Simulation summary

compound; case; functional; remark; E_ads of the molecule (negative = bound) [eV]
amorphous SiO2 with 4.1 OH per nm², carrying the product of O-H* + Ru(dmpd)2 → O-Ru(dmpd)* + Hdmpd; H2 adsorbed, surface cell area 1.45 nm²; HSE06-D3(BJ)//r²SCAN+rVV10; "not checked against measurements; one patch of a glass that a learned potential made; the precursor's own reaction is doubtful; the slab has a lower form"; -0.58